Simulation summary

* an isolated pair of neutral Cu and Ag atoms, lowest electronic state found, spin-unrestricted: scalar-relativistic Hartree-Fock (remark: unlike r2SCAN's) twice the total spin projection (2S_z) at 0.3 Å 2, twice the total spin projection (2S_z) at 0.9 Å 2, twice the total spin projection (2S_z) at 1.1 Å 2, twice the total spin projection (2S_z) at 1.3 Å 2, twice the total spin projection (2S_z) at 1.4 Å 2
* non-crystalline In–Ga–Zn oxide with [In]:[Ga]:[Zn] = 4:2:3, Ga atom (bonded to 4 O; 3.48 Å from the defect) at an O vacancy holding two H (charge 0; as two H on metals; the missing O was bonded to 3 In; nearest metals In at 2.0 Å, In at 2.2 Å, In at 2.3 Å, Ga at 3.0 Å and Zn at 3.1 Å): r2SCAN meta-GGA (remark: not checked against measurements; a learned potential made the glass; with the core hole its sign may differ) Ga 1s binding energy shift in the initial-state approximation, relative to the Ga mean in the pristine film -0.01 eV, change in the atom's initial-state Ga 1s binding energy on introducing the defect -0.03 eV